LAK on r²SCAN geometries predicts that MgZnO$_2$ (Pmc21) with W replacing 6.25% of the Zn atoms, i.e. 1.3×10²¹ W atoms per cm³ (ordered alloy, periodic array of neutral dopants, at the undoped r2SCAN lattice, site symmetry 1, no spin-orbit coupling) (remark: not checked against measurements; another form is close in energy, and other methods may prefer it) has a calculated center of gravity of the minority-spin in-gap impurity band relative to the valence-band maximum of 2.25 eV, a calculated minority-spin in-gap impurity band minimum (energy above the VBM) of 2.01 eV, a calculated upper limit of the minority-spin band of impurity gap states above the valence-band maximum (VBM) of 2.31 eV, an in-gap impurity band (IB) occupancy for minority spin of 100 %, a percentage tungsten character of the dopant-induced in-gap band in the minority spin channel of 23 % and a contribution from the neighbours of W to the impurity band in the band gap (minority spin) of 16 %.
r²SCAN gives hexagonal GaN (P63mc) with Ca substituting for 2.78% of the Ga atoms (1.2×10²¹ cm⁻³) (periodic neutral impurities, r2SCAN lattice of the undoped host, spin-orbit coupling neglected) (remark: not checked against measurements; its carriers are neither clearly free nor bound; the valence band edge is ill-defined) a calculated center of gravity of the minority-spin in-gap impurity band relative to the valence-band maximum of 0.18 eV, a calculated minority-spin in-gap impurity band minimum (energy above the VBM) of 0.14 eV, a calculated upper limit of the minority-spin band of impurity gap states above the valence-band maximum (VBM) of 0.20 eV, an in-gap impurity band (IB) occupancy for minority spin of 9 %, a percentage calcium character of the dopant-induced in-gap band in the minority spin channel of 7 % and a contribution from the neighbours of Ca to the impurity band in the band gap (minority spin) of 46 %.
TASK on r²SCAN geometries gives GaAlAs$_2$ (P-4m2) doped with carbon to 3.4×10²⁰ cm⁻³ (3.12% of the aluminum sites) (long-range-ordered alloy, regularly spaced neutral dopants, constrained to the pristine r2SCAN cell, no SO coupling) (remark: not checked against measurements) a calculated center of gravity of the minority-spin in-gap impurity band relative to the valence-band maximum of 1.61 eV, a calculated minority-spin in-gap impurity band minimum (energy above the VBM) of 1.26 eV, a calculated upper limit of the minority-spin band of impurity gap states above the valence-band maximum (VBM) of 1.72 eV, an in-gap impurity band (IB) occupancy for minority spin of 9 %, a percentage carbon character of the dopant-induced in-gap band in the minority spin channel of 22 % and a contribution from the neighbours of C to the impurity band in the band gap (minority spin) of 38 %.
TASK on r²SCAN geometries predicts that the F-43m GaP host with germanium incorporated at 1.56% of the gallium lattice positions (3.9×10²⁰ cm⁻³) (periodic neutral impurities, r2SCAN lattice of the undoped host, spin-orbit coupling neglected) (remark: not checked against measurements; its carriers are neither clearly free nor bound) has a calculated center of gravity of the minority-spin in-gap impurity band relative to the valence-band maximum of 2.29 eV, a calculated minority-spin in-gap impurity band minimum (energy above the VBM) of 2.02 eV, a calculated upper limit of the minority-spin band of impurity gap states above the valence-band maximum (VBM) of 2.38 eV, an in-gap impurity band (IB) occupancy for minority spin of 44 %, a percentage germanium character of the dopant-induced in-gap band in the minority spin channel of 23 % and a contribution from the neighbours of Ge to the impurity band in the band gap (minority spin) of 33 %.
r²SCAN gives the F-43m ZnSe host with antimony incorporated at 3.12% of the selenium lattice positions (6.9×10²⁰ cm⁻³) (neutral impurities periodically arranged on sites of -43m symmetry, undoped crystal's r2SCAN cell dimensions, no spin-orbit interaction) (remark: not checked against measurements; another form is close in energy, and other methods may prefer it; its carriers are neither clearly free nor bound; the valence band edge is ill-defined) a calculated center of gravity of the minority-spin in-gap impurity band relative to the valence-band maximum of 0.29 eV, a calculated minority-spin in-gap impurity band minimum (energy above the VBM) of 0.09 eV, a calculated upper limit of the minority-spin band of impurity gap states above the valence-band maximum (VBM) of 0.46 eV, an in-gap impurity band (IB) occupancy for minority spin of 67 %, a percentage antimony character of the dopant-induced in-gap band in the minority spin channel of 37 % and a contribution from the neighbours of Sb to the impurity band in the band gap (minority spin) of 17 %.
LAK on r²SCAN geometries gives P63mc 4H-SiC with 1.56% substitution of Si by Be (7.6×10²⁰ cm⁻³) (neutral dopants periodically arranged on hexagonal sites (4 C neighbors, symmetry 3m), undoped lattice constants from r2SCAN, SOC omitted) (remark: not checked against measurements; another form is close in energy, and other methods may prefer it; its carriers are neither clearly free nor bound; the valence band edge is ill-defined) a calculated center of gravity of the minority-spin in-gap impurity band relative to the valence-band maximum of 0.26 eV, a calculated minority-spin in-gap impurity band minimum (energy above the VBM) of 0.18 eV, a calculated upper limit of the minority-spin band of impurity gap states above the valence-band maximum (VBM) of 0.36 eV, an in-gap impurity band (IB) occupancy for minority spin of 0.0 %, a percentage beryllium character of the dopant-induced in-gap band in the minority spin channel of 7 % and a contribution from the neighbours of Be to the impurity band in the band gap (minority spin) of 35 %.